First-principles data

Q: What does LDA give for Rh$_3$NiGa$_2$ (Cmmm)?
A: The mean density of states in a window of roughly ±0.2 eV centred on E$_F$ is 1.001 states/eV per atom, the spin polarization near the Fermi level is -19.33 % and the largest atomic spin magnetic moment is 0.358 μB.

Task: estimate the SCAN result for NbRh (P4/mmm).
Answer: mean density of states in a window of roughly ±0.2 eV centred on E$_F$ 0.770 states/eV per atom and average Fermi velocity 6.392 10⁵ m/s

Q: What does r2SCAN-L give for ZrNiCuZn (F-43m) (on the lattice of TiNiCuZn)?
A: The mean density of states in a window of roughly ±0.2 eV centred on E$_F$ is 0.752 states/eV per atom, the average Fermi velocity is 3.422 10⁵ m/s and the largest atomic spin magnetic moment is 0.001 μB.

Q: What does SOGGA11 give for HfTiWPd (P4mm)?
A: The mean density of states in a window of roughly ±0.2 eV centred on E$_F$ is 0.710 states/eV per atom and the average Fermi velocity is 3.955 10⁵ m/s.